1. thermal ALD of Co on Co(0001) from Co(CO)3(NO), then H2O2, doses: 10 Pa for 2 s then 100 Pa for 10 s, with 5 s purges: a mean-field microkinetic model on r2SCAN+rVV10//rev-vdW-DF2 (worse than guessing on published processes) (remark: this model missed its lab check; the model has no sink for the precursor's carbon, so any that stays limits growth; self-limited growth) net Co growth per cycle (200 °C) 28 atoms/nm²
2. the reaction AlH3(N(CH3)3)* → AlH3* + N(CH3)3* on Al-terminated RuAl(100) precovered with 2.5 (EtCp) per nm², 1.61 nm² cell: harmonic transition-state theory on r2SCAN+rVV10//rev-vdW-DF2 (remark: the same calculation in rev-vdW-DF2 missed its lab check on clean surfaces' barriers; the barrier may be too high, as the path starts above the reactants' lowest state; the layer rearranges into a higher form than its reference, and a lower one may exist; the search may have missed a lower arrangement of the layer; any barrier to entering the layer is left out; only an estimate, as no saddle converged; may be too fast, as any rise to the separated fragments isn't counted) log10 of the reaction probability per collision from the gas (300 °C, if the layer doesn't block it) 0.0
3. BCl3 adsorbed on bare Ge(111), with adatoms and rest atoms (2×2), coverage 0.60 per nm², intact: ωB97M-V//r2SCAN+rVV10 (remark: the same calculation in r2SCAN+rVV10 missed its lab check; at best metastable, as a reacted form is lower in r2SCAN+rVV10) adsorption energy (negative if bound) -1.17 eV
4. perovskite-phase SrTiO3 with 2 erbium substituted for titanium and 1 oxygen vacancy for every 8 formula units, lowest-energy config. found, stress = 0, SG P1, pseudocubic a ≤ b ≤ c, single domain, 0 K, const. strain: r2SCAN+rVV10 with PBEsol's Born charges and ε∞ (remark: this method missed its lab check; the cell is polar, so this may be a frozen ferroelectric's response; omits the quantum motion that keeps real SrTiO3 non-polar) lowest principal static permittivity 26.4, middle principal static permittivity 33.1, highest principal static permittivity 39.6
5. a-InGaZnO (In:Ga:Zn = 1:1:2), 18 In atoms, pristine, quenched model 7: r2SCAN with semicore states (remark: such values missed their lab check, which had only other elements; a learned potential made the glass) mean size of the quadrupole coupling C_Q of ¹¹⁵In (over all) 225 MHz, mean size of the quadrupole coupling C_Q of ¹¹⁵In (over the 6 bonded to 5 O) 237 MHz, mean size of the quadrupole coupling C_Q of ¹¹⁵In (over the 11 bonded to 6 O) 216 MHz
6. monoclinic As2Se3 (C2/m), Ir on the As site (IrAs), Wyckoff letter i, multiplicity 4, bonded to 6 Se, mean bond length 2.68 Å: r2SCAN+rVV10 (remark: this charge state isn't settled) distance from the Ir atom to its nearest neighbour, Se (charge -2) 2.47 Å, displacement of the Ir atom from the lattice site (charge -2) 0.24 Å
7. wurtzite AlN (P6_3mc), P on the Al site (PAl), total magnetic moment 0 μB for q = +2 and 1 μB for q = +1: HISS + one-dimensional multiphonon theory with HSE06 coupling (remark: one charge is never the lowest (negative U); from an extrapolated curve; near or past the s-wave limit, so it only shows fast capture; such values missed their lab check badly, and real capture can be far faster) direct multiphonon capture cross-section at 300 K (electron capture at charge +2) 1.3e-12 cm²
8. freestanding ZrO2 membrane with (001) faces and 6 cation layers, derived from the monoclinic P21/c polymorph, bare 2×1 supercell of 54 Å² with 1 Al substituting for Zr and 1 interstitial H, dopants in cation layer 2 from the surface: r2SCAN on r2SCAN+rVV10 geometries (remark: the same calculation in r2SCAN+rVV10 missed its lab check) segregation energy from the film's middle (negative if favorable) -0.835 eV per Al
9. the gas-phase protolysis Ti(CH3CH(CH3)O)4 + CH3OH → Ti(CH3CH(CH3)O)3(CH3O) + CH3CH(CH3)OH: ωB97M-V//ωB97X-D3(BJ) Eckart tunneling factor at the highest transition state (100 °C) 1, Eckart tunneling factor at the highest transition state (200 °C) 1, Eckart tunneling factor at the highest transition state (300 °C) 1, Eckart tunneling factor at the highest transition state (400 °C) 1
10. gas-phase protolysis SiH(N(CH3)2)3 + CH3OH → SiH(N(CH3)2)2(OCH3) + HN(CH3)2: PW6B95-D3(BJ)//ωB97X-D3(BJ) (remark: the same calculation in ωB97M-V missed its lab check on activation energies) activation enthalpy at 298 K (from separated reactants, singlet path) 60.9 kJ/mol
11. indium zinc oxide (amorphous, 5 In per 1 Zn), O atom (bonded to 4 In at 2.18 to 2.38 Å), pristine, quenched model 6: r2SCAN with semicore states (remark: such values missed their lab check; a learned potential made the glass) quadrupole coupling C_Q of ¹⁷O -1.95 MHz
12. Al vacancy near the SiO2/Al0.25Ga0.75N interface, polar faces of Al0.25Ga0.75N, in Al0.25Ga0.75N, 1.4 Å from interface 2 (Al0.25Ga0.75N (000-1), N face, against SiO2), 4 N neighbours: DFT-HSE06 (remark: one site in one model; the defect moves or rebonds away from this site; includes a wider rearrangement of the stack; this method missed its lab check) effective correlation energy U (charge 0) 0.02 eV, effective correlation energy U (charge -1) 0.22 eV
13. Rh(acac)(cod) adsorbed on Rh(211) precovered with 7.9 O per nm², 1.78 nm² cell, acac: acetylacetonate, cod: 1,5-cyclooctadiene: optB88-vdW//rev-vdW-DF2 (remark: the same calculation in rev-vdW-DF2 missed its lab check on clean surfaces; the surface itself rearranges; the clean surface was searched harder than the layer; it binds differently on the clean surface) change in adsorption energy from the clean surface (positive if weaker) 1.45 eV
14. amorphous HfO2 on amorphous Al2O3, Hf atom (bonded to 6 O at 2.07 to 2.37 Å; 2.5 Å from the defect's centre; 3.5 Å into the amorphous HfO2 from the interface) at an O vacancy (charge -2; spin moment 2 μB; 5.1 Å into the amorphous HfO2 from the interface) in a stack: HSE06 ΔSCF (remark: atoms' shifts narrowly missed their lab check; one small model of the interface; the mean of any spin-split line; includes a wider rearrangement of the stack; the frozen core made Hf's shifts 21% too large in test molecules) core-level Hf 4f binding-energy shift (relative to the mean line inside the amorphous HfO2 without the defect) -1.91 eV
15. near-interface Ge dangling-bond defect backed by one Ge and two Si at SiO2 on relaxed Si0.5Ge0.5(001), 0.5 Å into the Si0.5Ge0.5 from interface 2, total charge 0, reaction: Ge• + HF → Ge-F + H: LC-ωPBE (remark: one path at one site in one model; the released atom ends up bonded, not free; not checked against measurements) energy of the initial state relative to the neutral dangling bond alone and HF in the gas 0.02 eV, energy of the transition state relative to the neutral dangling bond alone and HF in the gas 1.32 eV, energy of the final state relative to the neutral dangling bond alone and HF in the gas -0.01 eV
16. the third transition state in the aqueous cleavage of the Zr-O bond of Zr(OH)3-OZr(OH)3 (a cluster model of ZrO2) by H3PO4, 2 further explicit waters, etchant at 1 mol/L, a path on which the metal first binds the new group; at this point: Zr-O forms: ωB97M-V/SMD//B3LYP-D4 Zr-O Wiberg bond order (bond to the leaving group) 0.51, intrinsic atomic orbital charge on the central Zr 1.79 e, intrinsic atomic orbital charge on the leaving O -0.81 e, Zr-O Wiberg bond order (forming bond) 0.07
17. cubic LiF (Fm-3m), [110] tensile deformation with full transverse and shear relaxation: DFT-r2SCAN (remark: past the first instability in r2SCAN) transverse strain (perpendicular to the load and to [001], at 15% tensile strain) 0.2 %, transverse strain (perpendicular to the load and to [001], at 17.5% tensile strain) 0.5 %, transverse strain (perpendicular to the load and to [001], at 20% tensile strain) 0.9 %, transverse strain (perpendicular to the load and to [001], at 22.5% tensile strain) 1.2 %, transverse strain (perpendicular to the load and to [001], at 25% tensile strain) 1.6 %, transverse strain (perpendicular to the load and to [001], at 27.5% tensile strain) 2.3 %
18. hexagonal NbN (P-6m2), Sc on the Nb site (ScNb): DFT-r2SCAN Bader charge of Sc 1.63 e, magnetic moment of Sc 0.07 μB, relaxation volume 0.3 Å³, shortest Sc-N distance 2.27 Å, shortest Sc-Nb distance 2.87 Å
19. W_6 cluster on graphene, lowest-energy structure found, unreacted with the surface: DFT-PBEsol (remark: the same calculation in r2SCAN+rVV10 missed its lab check) binding energy per atom against isolated adatoms (positive if bound) 4.62 eV, energy to detach one atom as an isolated adatom 6.33 eV, energy per atom relative to the bulk metal 3.49 eV, binding energy per atom against free atoms (positive if bound) 5.65 eV, energy to split into adsorbed clusters of 4 and 2 atoms 7.25 eV, energy to split into adsorbed clusters of 3 and 3 atoms 7.86 eV
20. surface reaction HCN(a) → CN(a) + H(a) on Ir(111) at a pre-existing CN coverage of 6.8 nm⁻², periodic surface cell of 1.03 square nanometres: harmonic transition-state theory on rev-vdW-DF2 (remark: this method missed its lab check on clean surfaces' barriers; the layer rearranges into a higher form than its reference, and a lower one may exist; the barrier may be too high, as the path starts above the reactants' lowest state; the search may have missed a lower arrangement of the layer) log10 of the backward rate constant in s⁻¹ (300 °C, per site at unit coverages) 8.3
21. Ge vacancy near the SiO2/Si0.75Ge0.25(110) interface (Si0.75Ge0.25 strained to Si), 2.6 Å into the Si0.75Ge0.25 from interface 2, site bonded to 4 Si: DFT-HSE06 (remark: one site in one model; includes a wider rearrangement of the stack; the defect moves or rebonds away from this site; not converged with the cell's size; this method missed its lab check) transition level above valence band of Si0.75Ge0.25 (0/-1) 0.66 eV, transition level below conduction band of Si0.75Ge0.25 (0/-1) 0.24 eV, transition level above valence band of amorphous SiO2 (0/-1) 4.52 eV, transition level below conduction band of amorphous SiO2 (0/-1) 2.95 eV
22. LaCl3(10-10) facet, reaction La(OH)2* + Cl* + H2O(g) → La(OH)3* + HCl(g) at a top La atom (originally bonded to 8 Cl), in-plane supercell area: 1.96 nm2: RPBE//r2SCAN+rVV10 (remark: not checked against measurements) reaction energy of the ligand's uptake 0.49 eV
23. amorphous In-Zn oxide (In:Zn = 1:3), Zn atom (neighbours O at 1.84, 1.84 and 1.89 Å; nearest metal Zn at 2.90 Å; 2.14 Å from the defect) at an O vacancy (charge +2; the missing O was bonded to 2 In and 2 Zn; nearest metals Zn at 2.1 Å, Zn at 2.5 Å, In at 2.5 Å, Zn at 2.9 Å and In at 2.9 Å): DFT-r2SCAN (remark: not checked against measurements; a learned potential made the glass; includes a lasting rearrangement of the glass; without the cell's charged background, about 0.2 eV higher per unit of positive charge; with the core hole its sign may differ) initial-state Zn 1s binding-energy shift (relative to its element's mean in the defect-free film) 0.84 eV, initial-state Zn 1s binding-energy shift (relative to the same atom without the defect) 1.04 eV
24. a-InGaZnO (In:Ga:Zn = 1:2:1), Ga atom (bonded to 5 O; 3.52 Å from the defect) at interstitial H (charge -1; as H on metal; nearest metals Zn at 1.6 Å, Zn at 1.8 Å, Zn at 2.9 Å, In at 3.3 Å and Ga at 3.5 Å): LAK on r2SCAN geometries (remark: such values missed their lab check; a learned potential made the glass; usually not the lowest form at this charge; includes a lasting rearrangement of the glass) quadrupole coupling C_Q of ⁷¹Ga -16.2 MHz